DFT results

formula & space group & system & method & remark & mean Fermi velocity [×10⁵ m/s] \\
\hline
Ag2Y & I4/mmm & r2SCAN-relaxed structure & HSE06 & - & 8.03 \\
PdCoO2 delafossite & - & r2SCAN-relaxed structure & HSE06 & - & 10.4 \\
Al2PtHf6 & P-62m & r2SCAN-relaxed structure & r²SCAN & - & 4.37 \\
Ni6Lu3Si2 & Im-3m & r2SCAN-relaxed structure & HSE06 & - & 4.17 \\
CdHf2 & I4/mmm & r2SCAN-relaxed structure & r²SCAN & - & 4.83 \\
LuSn2 & Cmcm & r2SCAN structure, axes c < a < b & LAK & - & 9.16 \\
B2 RhHf & - & r2SCAN-relaxed structure & LAK & the lattice has imaginary phonons at 295 K in one or more functionals & 6.40 \\
L12 ScAl3 & - & r2SCAN-relaxed structure & r²SCAN & - & 9.46 \\